First-principles data

monoclinic zirconium oxide, Nb(Zr)–Sc(Zr) pair, charge -1, spin 1/2, about C1 symmetry
functional: r²SCAN on HSE06 geometries
combined contribution of all niobium atoms to the net spin magnetisation: 0.73 electrons
combined contribution of all oxygen atoms to the net spin magnetisation: 0.19 electrons
combined contribution of all scandium atoms to the net spin magnetisation: 0.01 electrons
combined contribution of all zirconium atoms to the net spin magnetisation: 0.08 electrons